Cs2PbHgCl6 [P4/mmm], P4/mmm order with 33% unlike pairs by PET-OMat-S (machine-learned potential) -> energy difference ΔE with respect to the Fm-3m ordered configuration 2.626 meV atom⁻¹
Ba2Cu2AsSbF2 [P4mm], +1.2% biaxial strain in the (001) plane by DFT-PBEsol -> D(E) averaged from about 0.2 eV below to about 0.2 eV above E_F 0.342 states/eV per atom, average of the two in-plane principal stresses (tension taken as positive) 0.918 GPa